Crystal & Case & Method & Remark & Result \\
\hline
reaction Zr(C2H5)CpCl2* → ZrCpCl2* + C2H5* on Al-terminated D023-ZrAl3(110) & - & optB88-vdW//rev-vdW-DF2 & this method puts whole depositions too far uphill; a bond is so stretched that an adsorbate may be little more than its pieces & ΔE_rxn (species adsorbed separately) -0.52 eV \\
cyclo[CH2CH2CHCHCH2CHCHCH]* → cyclo[CH2CH2CHCHCHCHCHCH]* + H* on the Al/Cu-terminated η2-CuAl(001) surface (axes b < c < a) & - & optB88-vdW//rev-vdW-DF2 & not checked against measurements & ΔE_rxn (species adsorbed separately) -0.12 eV \\
Ge(001)-(2×1)-H surface & reaction GeH3SiH3(g) + H* → GeH3* + SiH4(g) (exchange with a surface group; the two bonds swap partners) at a surface Sn atom next to Ge, cell cross-section 2.56 nm² parallel to the surface & RPBE//r2SCAN+rVV10 & not checked against measurements; the path's product lies well above the lowest & reaction energy after desorption of the gaseous product, relative to the separated reactants 0.62 eV; reaction energy to the adsorbed product state, referenced to the separated reactants, before desorption 0.79 eV; energy of desorption of the gaseous product -0.17 eV \\
Si(110), with one H on each top Si atom & etch step F(g) → F (on the site's neighbour Si), with the surface's Si-Si (the named bond) parted (the first reaction of F• near the Si-Si chain bond of (*Si)(*SiH)SiF2; once the site has reacted with 1 HF), 1.25 nm² cell & HSE06-D3(BJ)//r2SCAN+rVV10 & not checked against measurements & E_rxn (product minus isolated reactants) -3.03 eV \\
CH2CO* dissociation into CH2* and CO* on Rh(100) & - & r2SCAN+rVV10//rev-vdW-DF2 & not checked against measurements & ΔE_rxn (species adsorbed separately) -0.45 eV \\
the reaction HfCp2N* + H* → HfCpN* + CpH* on Hf/N-terminated HfN(100) & - & RPBE//rev-vdW-DF2 & this method puts whole depositions too far uphill; an adsorbate's ring lies on the surface, and has nearly left its metal & ΔE_rxn (species adsorbed separately) 0.46 eV \\
hydroxylated (110) face of rutile SnO2 with 4.7 terminal OH and 4.7 bridging OH per nm² & reaction O-H* + O-SnCl3* → (O)2SnCl2* + HCl (later ligand exchange; following O-H* + SnCl4 → O-SnCl3* + HCl; the grafted Sn is bonded to one O and one OH of the surface), cell cross-section 1.29 nm² parallel to the surface & HSE06-D3(BJ)//r2SCAN+rVV10 & not checked against measurements; sensitive to the slab's thickness & net reaction energy to the desorbed, separated products 1.32 eV; reaction energy, final state = products on the surface before desorption 0.81 eV; energy of desorption of the gaseous product 0.51 eV \\
the reaction HCOOH* → HCOO* + H* on Mo(321) precovered with 3.6 N(CH3)2 per nm² & 1.11 nm² cell & optB88-vdW//rev-vdW-DF2 & not checked against measurements & ΔE_rxn (species adsorbed separately) -1.42 eV \\
the reaction CHCHCCHCH* → CHCHCCHC* + H* on Si-terminated HfSi(210) (axes b < c < a) & - & r2SCAN+rVV10//rev-vdW-DF2 & not checked against measurements & ΔE_rxn (species adsorbed separately) 0.18 eV \\
hydroxylated bixbyite In2O3(111) at a bridging-OH density of 3.4 nm⁻² & reaction O-H* + ZrCl4 → O-ZrCl3* + HCl (first ligand exchange), calculated in a cell of 1.78 square nanometers & r2SCAN+rVV10 & not checked against measurements & ΔE from infinitely separated reactants to infinitely separated products -0.81 eV; ΔE_rxn (separated reactants → separated products, best site found) -1.14 eV \\
amorphous Hf2Si2O5N2 & reaction Si-N + H2 → Si-H + H-N of one molecule with one Si-N bond, at one 1.68 Å bond picked as typical, with the attacked Si bonded to 2 O and 2 N, and the leaving N to 2 Si and 1 Hf at angles of 126° and 134° to the bond & PBE0-D3(BJ) on r2SCAN+rVV10 geometries & the same calculation in r2SCAN+rVV10 missed its lab check on reaction energies; a learned potential made the glass; the search is unsure in glasses with a metal; the attacked bond doesn't fully break & energy change on reaction, starting from the free gas and the gas-free glass (negative when favoured) 1.34 eV \\
AlH(CH3)2* ⟶ AlH(CH3)* + CH3* on Al/Co-terminated CoAl(110) with an Cl areal density of 6.6 atoms per nm² & 0.91 nm² of surface per periodic cell & RPBE//rev-vdW-DF2 & this method puts whole depositions too far uphill; a bond is so stretched that an adsorbate may be little more than its pieces; an adsorbed state may be short-lived & ΔE_rxn (species adsorbed separately) -0.13 eV \\
α-cristobalite SiO2(101) with 4.9 single Si-OH groups per nm² & reaction O-SiH2(NEt2)* + O3 → O-SiH2(NEtCHMe-OOOH)* (oxidant's insertion; following O-H* + SiH2(NEt2)2 → O-SiH2(NEt2)* + HNEt2; the grafted Si is bonded to one O of the surface), cell cross-section 1.63 nm² parallel to the surface & rev-vdW-DF2//r2SCAN+rVV10 & not checked against measurements; other bonds change too & energy change on going from the separated reactants to the product -1.90 eV \\
the reaction Hacac* → acac* + H* on Ni/Si-terminated NiSi(010) (axes b < a < c) & Hacac: acetylacetone (enol), acac: acetylacetonate & r2SCAN+rVV10//rev-vdW-DF2 & not checked against measurements & ΔE_rxn (species adsorbed separately) -1.13 eV \\
the reaction CH3CH2O* → CH3CHO* + H* on Pt(111) & - & RPBE//rev-vdW-DF2 & not checked against measurements & ΔE_rxn (species adsorbed separately) -0.28 eV \\
the reaction Ta(NH3)Cp2* → TaCp2* + NH3* on N-terminated ε-TaN(10-11) & - & rev-vdW-DF2 & this method puts whole depositions too far uphill & ΔE_rxn (species adsorbed separately) -1.23 eV \\